Relaxed structures from a DFT study of the reaction Si-C + CH3OH → Si-OCH3 + H-C of one molecule with one Si-C bond in amorphous SiBCN with 8% H (modelled as Si28B24N54C8H10)

They can include metastable forms, forms that only their symmetry keeps from distorting, and reference structures, such as a clean host or a free molecule. Many lattices were held, and may come from another functional. Learned potentials proposed many of the starting structures, and made any amorphous part.

A cell of the film with the gas or its products, at a minimum along the reaction's path (24 B, 9 C, 14 H, 54 N, 1 O and 28 Si atoms), relaxed in r2SCAN+rVV10:
130
Lattice="10.8446 0.0363 -0.2325 0.0377 11.1321 0.0623 -0.2344 0.0622 10.9848" pbc="T T T"
B 2.42 0.339 -0.002
N 6.108 0.512 0.082
H 8.709 0.928 0.231
N 4.574 4.003 0.178
N 7.986 6.835 0.22
N 3.808 1.107 0.325
B 2.154 7.197 0.346
Si 3.307 2.839 0.483
N 8.3 1.785 0.596
C 7.331 4.047 0.603
N 3.59 7.629 0.57
H 0.167 7.761 0.722
B 5.798 4.52 0.933
N 1.125 8.011 0.965
C 1.673 11.06 1.239
B 6.194 8.993 1.353
Si 5.181 0.304 1.494
Si 7.253 6.672 1.743
N 5.732 5.683 1.815
N 5.03 9.76 1.806
Si 1.222 9.45 1.959
N 2.764 2.547 2.146
B 8.079 4.259 2.059
Si 3.903 8.438 2.149
Si 7.736 1.639 2.223
N 6.935 8.26 2.345
Si 1.965 1.029 2.56
N 8.224 5.604 2.62
N 8.589 0.266 2.662
N 6.037 1.171 2.664
N 2.612 9.145 2.95
N 8.353 3.129 2.951
H 2.679 5.241 3.034
H 8.072 10.593 3.002
N -0.018 9.659 3.143
Si 10.149 0.11 3.292
Si 4.892 5.705 3.317
N 0.454 1.393 3.417
N 3.495 4.77 3.421
N 4.425 7.339 3.42
Si 3.291 3.117 3.701
B 6.659 8.306 3.78
Si 7.656 5.742 4.224
B 2.722 9.851 4.232
C 3.419 0.163 4.335
Si 5.299 0.889 4.251
B 0.643 2.294 4.531
N 6.047 5.067 4.501
N 4.709 2.543 4.57
N 7.348 7.37 4.592
N 5.652 9.032 4.581
Si 8.759 3.297 4.673
B 4.602 8.063 4.686
N 2.025 2.664 4.834
Si 0.013 9.218 4.863
H 10.36 6.97 4.988
N 8.906 4.996 5.08
C 9.958 10.84 5.108
N 10.025 7.894 5.244
N 10.383 2.69 5.297
N 6.634 11.119 5.336
N 7.301 2.798 5.419
Si 5.782 3.628 5.422
C 1.759 9.061 5.371
H 6.928 7.383 5.521
B 6.041 9.836 5.7
Si 2.7 1.313 5.816
H 2.6 4.031 5.786
N 3.915 7.859 5.914
Si 8.351 10.828 5.895
B 2.465 7.829 6.091
H 7.389 2.116 6.159
N 2.868 4.858 6.327
B 9.035 7.945 6.262
N 1.343 0.349 6.38
Si 10.504 0.946 6.409
B 8.917 5.309 6.484
B 1.969 10.136 6.457
N 8.414 9.221 6.648
N 8.778 0.9 7.022
N 5.071 3.792 7.046
B 1.816 5.546 7.035
N 8.706 6.658 6.987
Si 10.661 3.527 7.068
N 5.862 9.375 7.114
N 9.087 4.107 7.314
B 3.871 4.607 7.324
N 2.097 6.97 7.274
Si 4.309 8.759 7.356
N 3.081 9.965 7.351
B 4.861 2.421 7.55
H 5.657 0.59 7.62
C 3.358 1.783 7.57
N 6.001 1.544 7.723
H 0.271 9.064 7.831
N 0.863 4.761 7.859
N 0.249 2.043 7.998
Si 7.397 9.294 7.981
Si 7.654 1.278 8.294
B 8.144 6.632 8.309
B 3.165 6.742 8.291
Si 3.218 0.096 8.378
B 8.326 4.026 8.533
Si 1.767 2 8.799
C 3.455 5.237 8.778
N 4.018 7.82 8.753
N 7.674 7.878 8.929
H 10.582 7.99 8.867
C 0.254 8.902 8.921
N 7.928 5.346 8.982
N 7.452 10.73 8.989
N 7.973 2.776 9.251
H 1.29 8.801 9.263
Si 1.808 4.801 9.417
O 10.408 9.97 9.371
N 4.584 10.894 9.392
N 1.952 0.425 9.529
H 0.21 10.657 9.723
B 4.391 5.021 10.017
Si 6.133 10.443 10.014
N 1.932 3.183 10.112
N 5.442 6.011 10.154
Si 4.67 7.597 10.334
B 7.298 7.928 10.317
B 4.607 0.695 10.39
Si 7.089 5.529 10.422
N 1.417 6.05 10.595
B 7.675 2.876 10.718
H 0.415 5.998 10.8
C 6.099 8.792 10.789

A cell of the film with the gas or its products, at a minimum along the reaction's path (24 B, 9 C, 14 H, 54 N, 1 O and 28 Si atoms), relaxed in r2SCAN+rVV10:
130
Lattice="10.8446 0.0363 -0.2325 0.0377 11.1321 0.0623 -0.2344 0.0622 10.9848" pbc="T T T"
N 6.146 0.476 0.011
N 4.609 3.96 0.106
H 8.726 0.893 0.18
N 8.005 6.81 0.157
N 3.843 1.03 0.261
Si 3.343 2.8 0.421
B 2.224 7.033 0.354
O 10.432 9.538 0.372
N 8.322 1.758 0.534
C 7.358 4.027 0.546
N 3.623 7.592 0.483
H 0.587 0.434 0.752
B 5.821 4.501 0.871
H 0.274 7.325 0.903
C 1.563 0.018 1.071
N 1.206 7.673 1.128
B 6.192 8.96 1.284
Si 5.224 0.268 1.426
N 5.746 5.669 1.747
Si 7.269 6.659 1.677
Si 0.945 9.348 1.708
N 5.033 9.736 1.72
B 8.101 4.25 2.001
Si 3.845 8.451 2.05
N 2.816 2.507 2.083
Si 7.772 1.631 2.167
N 6.938 8.243 2.281
Si 2.052 0.981 2.596
N 6.067 1.161 2.581
N 8.234 5.596 2.565
N 8.622 0.281 2.651
N 2.545 9.238 2.739
H 8.166 10.524 2.741
N 8.385 3.119 2.888
H 2.668 5.263 2.99
N -0.019 9.649 3.131
Si 4.886 5.723 3.238
Si 10.175 0.091 3.269
N 3.494 4.779 3.339
N 4.381 7.354 3.331
N 0.49 1.37 3.37
Si 3.309 3.131 3.622
B 6.66 8.306 3.712
C 3.361 0.187 4.147
B 2.674 9.828 4.05
Si 5.323 0.891 4.157
Si 7.661 5.745 4.167
N 6.046 5.076 4.429
B 0.66 2.295 4.464
N 4.725 2.538 4.485
N 7.352 7.377 4.533
N 5.641 9.038 4.495
Si 8.778 3.292 4.61
B 4.595 8.061 4.599
N 2.042 2.678 4.759
Si 0.045 9.197 4.811
N 8.907 4.99 5.022
H 10.405 6.952 4.958
C 9.991 10.819 5.083
N 10.402 2.688 5.229
N 10.063 7.875 5.207
N 7.314 2.787 5.341
Si 5.799 3.627 5.34
C 1.804 9.028 5.268
N 6.634 11.112 5.274
H 6.934 7.393 5.464
B 6.044 9.827 5.623
Si 2.713 1.313 5.718
H 2.633 4.024 5.709
N 3.944 7.816 5.841
Si 8.37 10.814 5.839
B 2.494 7.801 6.011
H 7.39 2.118 6.095
N 2.906 4.85 6.249
B 9.07 7.927 6.217
N 1.383 0.326 6.288
Si 10.538 0.917 6.347
B 2.022 10.115 6.348
B 8.939 5.292 6.426
N 8.444 9.205 6.597
N 8.732 6.639 6.934
N 8.803 0.886 6.968
Si 10.688 3.5 6.991
N 5.102 3.773 6.966
B 1.848 5.525 6.962
N 5.885 9.345 7.032
B 3.906 4.593 7.245
N 2.112 6.951 7.206
N 9.116 4.087 7.253
Si 4.337 8.718 7.276
N 3.124 9.944 7.255
H 5.693 0.576 7.55
C 3.396 1.754 7.467
B 4.895 2.402 7.467
N 6.034 1.53 7.657
N 0.907 4.716 7.781
N 0.285 2.011 7.919
Si 7.404 9.259 7.907
Si 7.68 1.264 8.232
B 3.18 6.718 8.223
Si 3.272 0.072 8.284
B 8.164 6.608 8.251
B 8.356 4.005 8.473
Si 1.811 1.96 8.705
C 3.491 5.205 8.698
N 4.045 7.791 8.675
N 7.953 5.321 8.922
N 7.673 7.849 8.863
N 7.494 10.699 8.92
N 8.003 2.755 9.193
Si 1.857 4.737 9.332
N 4.639 10.873 9.3
N 2.022 0.404 9.447
H 10.015 10.228 9.393
H 10.125 8.464 9.609
B 4.422 4.985 9.942
Si 6.176 10.405 9.947
N 1.985 3.119 10.028
H 0.726 9.434 9.995
C 10.494 9.432 9.978
N 5.465 5.977 10.086
B 4.654 0.654 10.312
Si 4.693 7.567 10.258
B 7.317 7.902 10.257
Si 7.113 5.504 10.361
N 1.487 5.922 10.545
B 7.702 2.854 10.66
C 6.115 8.761 10.722
H 0.502 5.827 10.804
B 2.25 0.391 10.877

A cell of the film after the reaction (24 B, 9 C, 14 H, 54 N, 1 O and 28 Si atoms), relaxed in r2SCAN+rVV10:
130
Lattice="10.8446 0.0363 -0.2325 0.0377 11.1321 0.0623 -0.2344 0.0622 10.9848" pbc="T T T"
N 6.146 0.473 0.013
N 4.609 3.959 0.107
H 8.726 0.891 0.18
N 8.006 6.809 0.157
N 3.843 1.028 0.262
Si 3.344 2.799 0.422
B 2.224 7.033 0.351
O 10.428 9.546 0.372
N 8.32 1.756 0.534
C 7.359 4.026 0.547
N 3.623 7.589 0.484
H 0.59 0.438 0.755
B 5.821 4.499 0.872
H 0.27 7.337 0.883
C 1.564 0.017 1.073
N 1.202 7.679 1.117
B 6.192 8.958 1.284
Si 5.223 0.265 1.427
N 5.747 5.668 1.748
Si 7.27 6.658 1.678
Si 0.943 9.35 1.706
N 5.032 9.734 1.721
B 8.101 4.248 2.002
N 2.817 2.505 2.084
Si 3.844 8.449 2.051
Si 7.771 1.629 2.167
N 6.938 8.242 2.281
Si 2.053 0.98 2.598
N 6.066 1.16 2.582
N 8.235 5.594 2.565
N 8.622 0.279 2.651
N 2.542 9.232 2.74
H 8.175 10.517 2.718
N 8.385 3.117 2.889
H 2.669 5.261 2.99
N -0.019 9.65 3.131
Si 4.887 5.721 3.238
Si 10.175 0.091 3.27
N 3.495 4.777 3.34
N 4.382 7.352 3.332
N 0.49 1.37 3.371
Si 3.31 3.129 3.623
B 6.66 8.305 3.713
C 3.359 0.185 4.147
B 2.672 9.825 4.051
Si 5.324 0.889 4.158
Si 7.661 5.743 4.167
N 6.047 5.073 4.429
B 0.66 2.294 4.465
N 4.725 2.536 4.486
N 7.351 7.375 4.534
N 5.641 9.037 4.496
Si 8.778 3.29 4.611
B 4.595 8.06 4.6
N 2.042 2.677 4.76
Si 0.045 9.196 4.81
N 8.908 4.988 5.022
H 10.405 6.951 4.959
C 9.991 10.819 5.083
N 10.403 2.688 5.23
N 10.062 7.875 5.206
N 7.314 2.785 5.342
Si 5.8 3.625 5.341
C 1.803 9.026 5.269
N 6.633 11.112 5.274
H 6.934 7.391 5.465
B 6.044 9.826 5.623
Si 2.712 1.311 5.718
H 2.633 4.023 5.71
N 3.943 7.815 5.842
Si 8.369 10.813 5.838
B 2.494 7.799 6.012
H 7.391 2.116 6.096
N 2.906 4.849 6.25
B 9.069 7.926 6.216
N 1.382 0.325 6.289
Si 10.538 0.916 6.347
B 2.021 10.113 6.35
B 8.939 5.291 6.426
N 8.444 9.204 6.597
N 8.733 6.639 6.934
N 8.803 0.885 6.968
Si 10.688 3.498 6.992
N 5.102 3.771 6.967
B 1.848 5.523 6.963
N 5.885 9.344 7.033
B 3.906 4.592 7.246
N 2.112 6.95 7.207
N 9.117 4.086 7.253
Si 4.336 8.717 7.277
N 3.123 9.942 7.256
C 3.396 1.752 7.467
B 4.895 2.401 7.468
H 5.692 0.574 7.551
N 6.034 1.529 7.659
N 0.907 4.714 7.782
N 0.285 2.01 7.92
Si 7.404 9.259 7.907
Si 7.68 1.262 8.233
B 3.18 6.717 8.224
Si 3.272 0.071 8.285
B 8.163 6.607 8.251
B 8.357 4.004 8.473
Si 1.811 1.959 8.705
C 3.491 5.204 8.699
N 4.045 7.789 8.677
N 7.954 5.32 8.922
N 7.673 7.847 8.863
N 7.495 10.697 8.921
N 8.004 2.754 9.193
Si 1.857 4.735 9.333
N 4.639 10.872 9.3
N 2.022 0.404 9.448
H 10.063 10.301 9.407
H 10.078 8.529 9.578
B 4.423 4.983 9.943
Si 6.176 10.404 9.947
N 1.986 3.117 10.029
H 0.727 9.416 10.001
C 10.493 9.466 9.976
N 5.465 5.976 10.087
B 4.655 0.652 10.313
Si 4.693 7.565 10.259
B 7.316 7.9 10.257
Si 7.114 5.503 10.361
N 1.487 5.92 10.547
B 7.701 2.852 10.66
C 6.115 8.759 10.723
H 0.503 5.823 10.808
B 2.25 0.391 10.877

A cell of the film with the gas or its products, at a minimum along the reaction's path (24 B, 9 C, 14 H, 54 N, 1 O and 28 Si atoms), relaxed in r2SCAN+rVV10:
130
Lattice="11.104 -0.0794 -0.009 -0.0814 11.1302 0.3757 -0.0096 0.3697 10.8631" pbc="T T T"
Si 5.994 3.879 0.339
N 5.691 5.536 0.322
N 10.961 7.21 0.251
C 2.546 7.547 0.486
N 9.154 8.973 0.543
N 3.879 10.153 0.581
N 10.825 3.339 0.74
B 8.187 7.855 0.715
N 2.296 4.806 0.785
N 11.018 10.345 1.139
C 2.188 1.755 1.335
H 5.574 5.875 1.285
B 2.25 6.164 1.269
Si 5.797 8.376 1.258
B 9.54 10.175 1.274
Si 3.979 2.273 1.431
Si 1.354 3.432 1.429
B 4.857 10.844 1.483
Si 2.987 9.004 1.628
N 9.015 0.047 1.756
Si 10.741 6.473 1.8
N 7.218 7.531 1.793
N 4.655 0.814 1.944
N 6.155 3.361 1.931
B 9.995 3.654 1.915
C 6.067 10.039 1.911
N 9.602 5.032 2.157
N 1.316 6.379 2.394
B 0.526 9.96 2.352
C 4.382 8.207 2.498
N 1.964 10.027 2.621
B 5.106 4.221 2.732
Si 2.111 0.572 2.772
N 3.926 3.411 2.777
N 9.963 7.51 2.817
B 7.036 2.814 2.949
Si 7.415 10.778 2.857
N 9.938 2.66 3.095
B 5.103 9.446 3.098
Si 10.075 0.115 3.25
N 1.175 3.426 3.236
B 8.514 5.095 3.211
N 5.317 5.477 3.185
B 0.206 2.343 3.308
N 0.498 0.99 3.416
B 9.627 8.795 3.352
C 6.876 1.246 3.531
N 10.702 9.69 3.468
N 7.848 3.856 3.6
Si 7.388 7.482 3.587
Si 4.986 0.705 3.749
Si 4.528 6.828 3.724
B 1.557 6.586 3.799
Si 2.769 2.967 3.934
C 8.194 9.101 3.873
N 3.156 1.253 3.991
B 9.896 6.631 3.97
N 8.496 6.204 4.172
N 4.977 10.082 4.391
N 2.906 6.565 4.52
N 9.004 0.123 4.625
Si 9.154 3.165 4.564
C 0.213 6.411 4.638
N 5.941 7.541 4.568
B 7.912 1.139 4.703
H 5.965 3.94 5.02
B 8.181 9.971 5.124
Si 0.682 4.614 5.16
N 2.363 3.905 5.331
Si 5.732 8.942 5.529
O 5.087 0.952 5.626
N 8.198 2.203 5.648
N 10.291 3.853 5.665
H 5.304 1.923 5.858
N 5.954 3.467 5.936
Si 2.938 5.441 5.855
H 3.356 10.834 6.028
N 7.18 9.712 6.123
H 0.818 9.234 6.151
B 7.394 3.188 6.327
C 3.998 0.317 6.35
Si 0.213 6.967 6.447
N 4.411 5.362 6.697
H 3.341 1.065 6.792
N 1.278 5.566 6.764
H 8.985 6.751 6.837
B 5.125 4.075 6.943
N 4.87 8.276 6.856
N 0.809 8.561 6.919
H 7.137 10.252 6.983
N 9.841 6.287 7.146
Si 9.71 4.545 7.208
N 8.036 4.05 7.348
H 4.172 8.841 7.338
H 4.37 10.808 7.477
Si 4.959 6.734 7.641
B 1.104 4.873 8.094
H 5.071 0.932 8.249
N 5.433 3.537 8.268
N 10.933 4.158 8.446
N 6.39 6.221 8.492
Si 6.868 4.514 8.572
Si 1.252 8.98 8.574
N 2.328 5.114 8.814
B 2.506 6.534 8.861
N 3.794 7.068 8.857
N 4.492 1.246 9.021
N 2.897 9.667 9.046
N 1.321 7.352 9.147
B 4.764 2.648 9.279
H 8.601 7.573 9.592
N -0.004 9.718 9.605
H 9.439 1.428 9.746
N 10.452 1.516 9.662
N 1.866 0.705 9.879
Si 11.064 3.138 9.901
N 1.656 3.095 10.042
Si 3.789 8.373 9.979
Si 3.268 11.115 9.963
N 7.346 3.999 10.134
Si 6.403 6.97 10.087
Si 2.851 4.324 10.214
N 8.041 7.369 10.419
N 5.475 8.439 10.409
Si 0.213 11.278 10.378
H 8.16 4.481 10.529
C 4.415 3.392 10.623
B 1.196 7.609 10.569
B 1.948 1.87 10.732
B 10.373 8.835 10.673

A cell of the film with the gas or its products, at a minimum along the reaction's path (24 B, 9 C, 14 H, 54 N, 1 O and 28 Si atoms), relaxed in r2SCAN+rVV10:
130
Lattice="11.104 -0.0794 -0.009 -0.0814 11.1302 0.3757 -0.0096 0.3697 10.8631" pbc="T T T"
Si 5.925 3.848 0.364
N 5.626 5.503 0.368
C 2.512 7.517 0.485
N 9.106 8.901 0.48
N 10.827 3.359 0.735
B 8.148 7.792 0.708
N 3.846 10.148 0.658
N 2.302 4.771 0.809
N 10.984 10.232 1.117
B 9.512 10.072 1.228
C 2.176 1.741 1.335
H 5.488 5.831 1.333
B 2.223 6.133 1.275
Si 5.746 8.34 1.298
Si 3.985 2.232 1.515
Si 1.341 3.42 1.459
Si 2.934 8.96 1.639
B 4.783 10.793 1.625
Si 10.707 6.469 1.776
N 7.186 7.516 1.814
B 9.954 3.713 1.876
N 6.023 3.274 1.96
C 5.988 9.981 2.035
N 4.564 0.745 2.147
N 9.534 5.088 2.074
N 8.909 11.052 2.084
B 0.478 9.859 2.337
N 1.278 6.358 2.392
C 4.307 8.141 2.514
N 1.902 9.985 2.608
Si 1.889 0.54 2.695
B 7.109 2.846 2.834
B 5.015 4.136 2.824
N 9.926 7.491 2.804
Si 7.403 10.752 2.833
N 3.853 3.294 2.91
N 9.867 2.782 3.059
B 8.468 5.155 3.149
N 0.3 0.999 3.224
B 0.081 2.359 3.239
N 1.109 3.393 3.25
N 5.237 5.409 3.227
B 5.02 9.337 3.2
C 7.272 1.307 3.335
B 9.606 8.752 3.387
N 7.787 3.938 3.514
N 10.703 9.617 3.49
Si 7.368 7.494 3.601
Si 9.924 11.12 3.6
Si 4.465 6.772 3.738
B 1.519 6.557 3.804
Si 4.345 0.485 3.873
H 6.333 1.361 3.882
C 8.186 9.09 3.915
Si 2.634 2.882 4.007
B 9.873 6.623 3.971
N 2.744 1.107 4.089
N 8.472 6.211 4.178
Si 9.092 3.273 4.522
N 2.859 6.517 4.537
N 5.894 7.57 4.537
N 4.736 9.981 4.498
B 8.124 1.177 4.636
C 0.181 6.405 4.646
O 5.087 1.402 5.008
H 6.084 4.187 5.074
N 8.995 11.186 5.075
Si 0.631 4.612 5.187
B 8.149 9.968 5.161
N 2.279 3.861 5.377
N 8.208 2.237 5.615
Si 5.655 8.917 5.577
N 10.234 3.883 5.671
Si 2.892 5.396 5.882
N 6.107 3.727 5.991
H 0.846 9.221 6.14
N 7.083 9.766 6.104
C 4.765 1.114 6.341
B 7.443 3.222 6.353
Si 0.194 6.963 6.462
H 3.951 1.754 6.698
N 4.349 5.338 6.731
N 1.248 5.56 6.785
H 5.667 1.321 6.921
H 8.968 6.744 6.891
N 4.861 8.238 6.918
N 0.816 8.551 6.91
H 4.371 11.198 6.863
B 5.157 4.084 6.956
H 7.045 10.294 6.972
N 9.831 6.284 7.183
Si 9.709 4.535 7.252
H 4.191 8.828 7.415
N 8.091 3.976 7.462
Si 4.928 6.681 7.673
B 1.094 4.853 8.111
N 5.421 3.477 8.288
H 5.067 0.776 8.366
N 10.934 4.135 8.461
N 6.354 6.159 8.526
Si 6.854 4.448 8.611
Si 1.253 8.963 8.564
N 2.312 5.088 8.838
B 2.49 6.504 8.878
N 3.781 7.027 8.897
N 4.466 1.173 9.08
N 1.308 7.334 9.133
N 2.905 9.643 9.069
B 4.748 2.588 9.293
H 8.56 7.446 9.617
N -0.026 9.69 9.574
N 10.438 1.489 9.705
H 9.424 1.41 9.798
N 1.84 0.658 9.912
Si 11.059 3.117 9.911
N 1.649 3.051 10.026
Si 3.768 8.336 9.995
Si 3.248 11.079 10.013
Si 6.352 6.914 10.119
N 7.302 3.971 10.2
Si 2.837 4.277 10.23
N 7.997 7.268 10.448
N 5.448 8.409 10.449
Si 0.189 11.235 10.377
H 8.106 4.476 10.589
B 1.173 7.585 10.553
B 10.339 8.787 10.619
B 1.929 1.841 10.736
C 4.389 3.323 10.653
N 10.927 7.546 11.083

A cell of the film after the reaction (24 B, 9 C, 14 H, 54 N, 1 O and 28 Si atoms), relaxed in r2SCAN+rVV10:
130
Lattice="11.104 -0.0794 -0.009 -0.0814 11.1302 0.3757 -0.0096 0.3697 10.8631" pbc="T T T"
Si 5.929 3.844 0.382
N 5.635 5.501 0.384
C 2.483 7.53 0.459
N 9.101 8.915 0.452
N 10.831 3.379 0.742
B 8.144 7.808 0.667
N 3.872 10.141 0.67
N 2.308 4.784 0.811
N 10.982 10.23 1.109
B 9.511 10.077 1.214
C 2.184 1.76 1.343
H 5.507 5.845 1.341
B 2.207 6.152 1.261
Si 5.721 8.347 1.291
Si 3.999 2.219 1.534
Si 1.347 3.437 1.467
Si 2.921 8.961 1.625
B 4.795 10.751 1.683
Si 10.69 6.479 1.763
N 7.191 7.523 1.772
B 9.951 3.726 1.882
N 6.029 3.279 1.983
N 9.516 5.099 2.08
C 5.984 9.932 2.112
N 8.912 11.053 2.077
N 4.558 0.722 2.175
B 0.487 9.87 2.327
N 1.259 6.369 2.38
C 4.249 8.094 2.468
N 1.908 10.004 2.59
Si 1.892 0.552 2.69
N 9.912 7.5 2.8
Si 7.407 10.746 2.83
B 7.115 2.842 2.852
N 3.857 3.302 2.919
B 5.029 4.133 2.863
N 9.868 2.796 3.061
N 0.298 1.011 3.201
B 0.081 2.369 3.234
B 8.446 5.162 3.157
C 7.278 1.302 3.34
N 1.109 3.407 3.261
N 5.273 5.391 3.329
B 9.632 8.767 3.391
B 5.101 9.107 3.364
N 7.788 3.938 3.536
Si 7.403 7.546 3.526
N 10.728 9.626 3.488
Si 9.93 11.123 3.59
Si 4.408 6.748 3.679
B 1.493 6.557 3.794
Si 4.312 0.445 3.891
H 6.327 1.348 3.872
C 8.219 9.11 3.914
Si 2.635 2.881 4.014
B 9.849 6.631 3.967
N 2.728 1.115 4.098
N 8.431 6.239 4.171
N 5.84 7.818 4.317
Si 9.096 3.27 4.53
N 2.838 6.504 4.526
B 8.131 1.175 4.638
C 0.161 6.405 4.642
N 4.647 9.951 4.561
O 5.086 1.365 5.006
H 6.084 4.17 5.081
N 9.016 11.194 5.076
Si 0.63 4.607 5.175
B 8.168 9.98 5.159
N 2.277 3.855 5.386
N 8.216 2.231 5.623
Si 5.647 8.986 5.607
N 10.235 3.885 5.676
Si 2.889 5.388 5.882
N 6.109 3.709 5.998
H 0.845 9.223 6.123
N 7.101 9.789 6.109
C 4.772 1.104 6.346
B 7.447 3.212 6.362
Si 0.194 6.964 6.46
H 3.965 1.755 6.698
N 4.351 5.324 6.729
N 1.251 5.564 6.782
H 5.678 1.312 6.919
H 8.969 6.739 6.879
N 4.912 8.197 6.913
N 0.819 8.556 6.896
H 4.367 11.193 6.887
B 5.159 4.068 6.961
H 7.09 10.312 6.981
N 9.83 6.284 7.184
Si 9.71 4.534 7.257
H 4.18 8.757 7.359
N 8.094 3.97 7.471
Si 4.931 6.652 7.686
B 1.096 4.855 8.11
N 5.423 3.469 8.296
H 5.064 0.782 8.363
N 10.937 4.138 8.464
N 6.35 6.137 8.539
Si 6.857 4.431 8.624
Si 1.257 8.973 8.551
N 2.312 5.088 8.842
B 2.481 6.505 8.869
N 3.772 7.03 8.884
N 4.473 1.173 9.088
N 1.297 7.336 9.109
N 2.909 9.652 9.064
B 4.753 2.584 9.305
H 8.552 7.442 9.579
N -0.019 9.7 9.562
N 10.447 1.497 9.71
H 9.434 1.413 9.805
N 1.853 0.658 9.932
Si 11.064 3.125 9.918
N 1.653 3.054 10.031
Si 3.759 8.34 9.985
Si 3.263 11.079 10.029
Si 6.349 6.911 10.121
N 7.303 3.96 10.216
Si 2.842 4.28 10.236
N 7.996 7.276 10.416
N 5.439 8.404 10.44
Si 0.199 11.24 10.376
B 1.155 7.59 10.529
H 8.111 4.462 10.599
B 10.335 8.796 10.6
B 1.936 1.848 10.747
C 4.396 3.32 10.667
N 10.909 7.548 11.064

A cell of the film after the reaction (24 B, 9 C, 14 H, 54 N, 1 O and 28 Si atoms), relaxed in r2SCAN+rVV10:
130
Lattice="10.8446 0.0363 -0.2325 0.0377 11.1321 0.0623 -0.2344 0.0622 10.9848" pbc="T T T"
N 6.079 0.481 0.001
N 4.628 3.97 0.038
H 8.649 0.883 0.129
N 8.036 6.805 0.117
H 0.344 0.003 0.189
N 3.758 0.996 0.244
B 2.215 7.281 0.172
Si 3.345 2.829 0.316
H 10.112 4.496 0.386
N 3.644 7.657 0.444
N 8.232 1.734 0.492
C 7.358 4.027 0.497
H 0.239 7.812 0.685
C 1.26 0.059 0.807
O 0.182 2.64 0.843
B 5.832 4.506 0.814
N 1.202 8.12 0.82
H 0.99 4.55 1.035
C 0.061 3.999 1.218
B 6.271 8.955 1.252
Si 5.199 0.26 1.443
Si 7.29 6.632 1.635
N 5.755 5.673 1.695
N 5.123 9.715 1.716
Si 1.131 1.67 1.765
N 2.641 2.568 1.922
Si 1.291 9.548 1.866
H 10.641 4.149 2.046
B 8.085 4.218 1.961
Si 3.947 8.456 2.039
Si 7.737 1.597 2.138
N 7.006 8.215 2.243
N 8.247 5.562 2.518
N 8.599 0.215 2.558
N 6.067 1.131 2.589
N 2.731 9.391 2.743
H 2.738 5.114 2.77
N 8.355 3.09 2.852
H 8.074 10.542 2.88
N 0.033 9.684 3.023
Si 10.145 0.103 3.217
N 3.537 4.67 3.222
Si 4.893 5.683 3.191
N 0.31 1.476 3.266
N 4.394 7.329 3.309
Si 3.294 3 3.512
B 6.758 8.279 3.679
Si 7.684 5.714 4.121
B 2.872 9.951 4.144
Si 5.362 0.846 4.205
B 0.665 2.277 4.421
N 4.74 2.525 4.414
N 6.06 5.069 4.381
C 3.696 0.053 4.48
N 7.444 7.347 4.494
N 5.748 8.996 4.458
Si 8.785 3.264 4.573
B 4.67 8.056 4.567
N 2.066 2.572 4.679
Si 0.106 9.216 4.75
H 10.456 6.97 4.903
N 8.928 4.964 4.979
C 10.037 10.824 5.02
N 10.429 2.693 5.196
N 10.121 7.895 5.156
C 1.859 9.057 5.207
N 6.765 11.077 5.232
N 7.32 2.77 5.306
Si 5.798 3.61 5.269
H 7.027 7.377 5.424
H 2.668 4.002 5.621
B 6.115 9.818 5.578
Si 2.808 1.253 5.678
N 4.002 7.854 5.801
Si 8.435 10.803 5.813
B 2.551 7.826 5.946
H 7.372 2.122 6.078
N 2.931 4.83 6.164
B 9.13 7.932 6.179
N 1.424 0.322 6.263
Si 10.597 0.929 6.312
B 2.043 10.105 6.331
B 8.968 5.287 6.38
N 8.507 9.202 6.58
N 8.872 0.871 6.946
N 5.129 3.762 6.908
B 1.886 5.538 6.87
N 8.79 6.639 6.891
N 5.925 9.374 7.005
N 2.175 6.956 7.122
Si -0.128 3.485 7.165
N 9.142 4.085 7.213
B 3.929 4.577 7.172
Si 4.371 8.749 7.245
N 3.094 9.901 7.285
C 3.434 1.762 7.435
B 4.93 2.393 7.42
H 5.734 0.561 7.488
N 6.074 1.515 7.61
N 0.922 4.769 7.701
N 0.336 2.049 7.858
Si 7.447 9.272 7.88
B 3.243 6.727 8.145
Si 3.279 0.077 8.237
Si 7.723 1.263 8.193
B 8.218 6.611 8.209
B 8.388 4.003 8.435
Si 1.867 2.018 8.616
C 3.533 5.218 8.617
N 4.097 7.793 8.631
N 7.74 7.857 8.83
N 7.991 5.325 8.881
N 7.528 10.71 8.917
N 8.027 2.757 9.157
Si 1.873 4.833 9.244
N 4.624 10.853 9.278
N 2.007 0.443 9.357
N 2.031 3.201 9.925
B 4.452 4.995 9.869
Si 6.177 10.433 9.92
N 5.491 5.989 10.042
Si 4.731 7.586 10.216
B 7.354 7.9 10.213
B 4.587 0.609 10.312
Si 7.137 5.504 10.313
N 1.47 6.188 10.334
H 0.449 6.268 10.345
B 7.684 2.848 10.617
C 6.165 8.772 10.685
B 2.155 0.422 10.773
